Simulation summary

Formula	Symmetry	System	Method	Remark	Result
A-site-ordered perovskite GdCu3Fe4O12	-	at 300 K	r²SCAN+U	-	phonon frequency at 50% of cumulative κ_lat (grain size 100 nm) 116 cm-1; phonon frequency at 90% of cumulative κ_lat (grain size 100 nm) 300 cm-1
rhombohedral Ir6 La12 Rh1	R-3	-	r2SCAN	-	principal EFG component V_zz at the Ir site -23.4 ×10²¹ V/m²; (V_xx − V_yy)/V_zz at the Ir site 0.52; Ir quadrupolar coupling constant C_Q (absolute value) 462 MHz; highest ν_NQR(Ir) 241 MHz
monoclinic Ag2 Au1 La8	C2/m	-	r2SCAN	-	principal EFG component V_zz at the Au site -4.10 ×10²¹ V/m²; (V_xx − V_yy)/V_zz at the Au site 0.84; Au quadrupolar coupling constant C_Q (absolute value) 54.2 MHz; highest ν_NQR(Au) 30.1 MHz
orthorhombic P2 S6 Ti1	Fdd2	-	r2SCAN	-	root-mean-square displacement of Ti along one axis at 0 K 0.050 Å; root-mean-square displacement of P along one axis at 0 K 0.052 Å; root-mean-square displacement of S along one axis at 0 K 0.061 Å
rhombohedral I12 Mn1 Zr6	R-3	-	r²SCAN+rVV10	-	net magnetic moment μ 0.00 μ_B/atom
trigonal Cl6 K1 Tc1 Tl1	P-31c	-	r²SCAN+SOC	-	orbital moment of Tc for c-axis magnetisation -0.023 μ_B; orbital moment μ_L of Tc with magnetisation parallel to [1 −1 0] -0.023 μ_B
Cr7C3	Pnma	-	r²SCAN+SOC	-	MAE per unit volume 0.086 MJ/m³; magnetic anisotropy energy (MAE) 0.0085 meV per magnetic atom
non-crystalline Hf24Ti34Zr42	-	-	r2SCAN	a learned potential made the glass; the density missed its lab check	mean coordination by solid-angle shells 11.953; mean bond length by solid-angle shells 3.077 Å
orthorhombic Na2 Pt1 Se2	Cmc21	Pt antisite on the Na site, site 4a at 0 0.06 0	HSE06	-	(+/0) charge transition level above the VBM 0.79 eV; (+/0) charge transition level below the CBM 1.04 eV; (0/-) charge transition level above the VBM 1.14 eV; (0/-) charge transition level below the CBM 0.69 eV
AlInN2(010) [Pmc21] [wurtzite (10-10)] with a TaAs(001) [I41md] overlayer	-	-	r²SCAN+rVV10	this method failed a lab check: work of separation	separation work 1.37 J m⁻²
Ga-terminated 211 MAX-structured Ti2GaC(0001)/Cr(110) interface	-	-	r²SCAN+rVV10	-	equilibrium contact angle 73 deg
amorphous Si3N4	-	N vacancy	HSE06	this method missed its lab check in oxides; a learned potential made the glass	site-to-site standard deviation of the vertical transition level (0 → +1) relative to the valence band maximum 0.51 eV; site-to-site standard deviation of the vertical transition level (0 → -1) relative to the valence band maximum 0.53 eV; site-to-site standard deviation of the vertical transition level (-1 → 0) relative to the valence band maximum 0.65 eV